HSE06 gives Pd$_2$BaF$_6$ in I4/mmm a calculated VBM–CBM gap of 2.61 eV.
r2SCAN+U shifted to the HSE06 gap predicts that CaInMoF6 in P-31c has a n(0) of 1.63, a high-frequency dielectric constant of 2.67, a real part of the complex refractive index at 589 nm of 1.67, a long-wavelength Δn of 0.021, a birefringence at a wavelength of 589 nm of 0.022 and an Abbe coefficient of 21.
r2SCAN+U gives α-MnMoO4-type VCrO$_4$ an electron effective mass along a direction 12° from [10$\bar{1}$] of 5.4 mₑ, an electron effective mass along a direction 9° from [101] of 11 mₑ and an electron effective mass along b of 13 mₑ.
r2SCAN+rVV10 gives PtScBa in P4/nmm an interband ε$_2$ at 0.5 eV of 36, an interband ε$_2$ at 0.75 eV of 21, an interband ε$_2$ at 1 eV of 22, an interband ε$_2$ at 1.25 eV of 27, an interband ε$_2$ at 1.5 eV of 25 and an interband ε$_2$ at 2 eV of 12.
r2SCAN+U gives Co$_3$ZnCa$_8$Si$_8$O$_{28}$ in P$\bar{4}$ a saturation magnetisation μ_0M_s of 0.057 T.
r2SCAN+rVV10 gives Fr$_3$KTe$_2$O$_6$ in P$\bar{3}$m1 a ⟨V$_{Bader}$⟩(Fr) of 39.8 Å³, a ⟨V$_{Bader}$⟩(K) of 19.1 Å³, a ⟨V$_{Bader}$⟩(Te) of 26.6 Å³ and a ⟨V$_{Bader}$⟩(O) of 18.2 Å³.
r2SCAN predicts that InZn$_2$Sc in Ama2 has a ρλ product along the least favorable axis of 21.2 ×10⁻¹⁶ Ω m².
r2SCAN+U gives CrLa$_2$BaO$_5$ in Immm an energy separation to the next valence band of the same spin of 1.23 eV.